Simulation summary

| Crystal | Symmetry | System | Functional | Remark | Result |
|---|---|---|---|---|---|
| YCrS3 | Pnma | - | HSE06 | - | ε_∞ 8.48; refractive index n 2.91; Δn 0.123; optical reflectivity at photon energies below E_g 0.239; optical polarizability 16.2 Å³ per formula unit |
| Hf3Pd4Sb4 | I-42m | - | r²SCAN | without LO-TO splitting | maximum zone-center phonon frequency (no LO-TO splitting) 204 cm⁻¹ |
| Ba3P4O13 | P-1 | - | r²SCAN | - | ε_∞ 2.66; ionic part of the relative permittivity 8.23; refractive index n 1.63; Δn 0.022; optical reflectivity at photon energies below E_g 0.058; optical polarizability 25.9 Å³ per formula unit |
| Li4Ta3NbO12 | R3 | free carriers (electrons) | r2SCAN + SOC | - | thermopower S with 1e+18 carriers/cm³ at 900 K -807 μV K⁻¹; thermopower S with 1e+19 carriers/cm³ at 900 K -609 μV K⁻¹; thermopower S with 1e+20 carriers/cm³ at 900 K -410 μV K⁻¹; thermopower S with 1e+21 carriers/cm³ at 900 K -211 μV K⁻¹ |
| RbAu(SeO4)2 | C2/m | at 300 K | r²SCAN | - | frequency below which phonons contribute 50% of κ_L 60 cm⁻¹; frequency below which phonons contribute 90% of κ_L 473 cm⁻¹ |
| half-Heusler ScNiSb | F-43m | - | r²SCAN | - | powder d_eff 121 pm/V; largest second-harmonic generation d coefficient for all-parallel polarisations 166 pm/V; refractive index n 4.076; Miller's delta 0.032 pm/V |
| BaGaAlS4 | P4/nbm | - | r2SCAN+rVV10 | without LO-TO splitting | maximum zone-center phonon frequency (no LO-TO splitting) 480 cm⁻¹ |
| La2O(CN2)2 | C2/c | - | r²SCAN | - | c_v at 298 K 0.422 J/(g K) |